DFT results

## Cs3RbPb2Sn2 (Cc)
HSE06 hybrid DFT results
computed band gap: 1.13 eV

## Bi₄NiY₂ (P4̄m2, tetragonal)
r2SCAN+rVV10 results
heat of formation: -0.63 eV per atom

## B₂₂Ir₂Os₃V₉ (P6̄m2, hexagonal), (101̄1) surface plane
r2SCAN meta-GGA results
surface energy per unit area: 3.38 J m⁻²

## N₄Si₂V (P6₃/mmc, hexagonal), (0001) surface plane
r2SCAN meta-GGA results
VBM depth below vacuum: 5.63 eV

## Ca₃O₄Zr₂ (P3̄m1, trigonal)
r2SCAN meta-GGA results
magnetic moment: 0.00 μB per atom

## Ga₂O₂Zn (P2₁/m, monoclinic)
r2SCAN meta-GGA results
heat of formation: -1.32 eV per atom

## FeMoSi (Cmcm, orthorhombic)
r2SCAN meta-GGA results
heat of formation: -0.33 eV per atom

## Y3Fe4Si6 (Cmmm), u: 6.1, double counting: fixed, bands: r2scan, kelvin: 600
r2SCAN+DMFT at 600 K with U = 6.1 eV and a fixed double counting results
proportion of states on the magnetic ions at the poorer edge of the DMFT band gap, defined as 0 if the gap is absent or set by a broad band: 0.00 %

## GaSb₂V₅ (I4/mcm, tetragonal), double counting: fixed, bands: pbesol, kelvin: 600
PBEsol+DMFT at 600 K with a fixed double counting, paramagnetic results
band gap of the paramagnetic state from DMFT: 0.0 eV
DMFT mass enhancement: 1.53
γ_DMFT per f.u.: 26.1 mJ/(mol K²)
max. long-lived local moment mz (DMFT, PM phase): 0.52 μ_B
largest single-axis instantaneous local moment from dynamical mean-field theory: 2.08 μ_B

## antiperovskite Lu3AlC (Pm-3m)
r2SCAN meta-GGA results
heat of formation: -0.58 eV per atom

## CoTe₅Ti₂ (P3̄m1, trigonal)
r2SCAN+rVV10 results
largest site-resolved magnetic moment: 1.48 μ_B
magnetisation μ0M: 0.00 T
abs(P(EF)): 0.00 %
energy gain of the FM state over the most stable alternative spin configuration: -51 meV per magnetic atom

## CuI₅P (P2₁, monoclinic)
r2SCAN+rVV10 results
average volume per atom: 35.6 Å³/atom

## In₃Ni₉Rh₄ (P4̄3m, cubic), double counting: fixed, bands: r2scan, kelvin: 600
r2SCAN+DMFT at 600 K with a fixed double counting, paramagnetic results
band gap of the paramagnetic state from DMFT: 0.0 eV
max. long-lived local moment mz (DMFT, PM phase): 0.32 μ_B
largest single-axis instantaneous local moment from dynamical mean-field theory: 1.16 μ_B

## Ni₂O₆W (Pbcn, orthorhombic)
r2SCAN+U results
average volume per atom: 10.9 Å³/atom

## MnFe2O4 (Imma), (121) surface
r2SCAN+U results
remark: may be polar
surface energy per unit area: 1.17 J m⁻²

## AuRuO2 (Pmn21)
r2SCAN meta-GGA results
magnetic moment: 0.00 μB per atom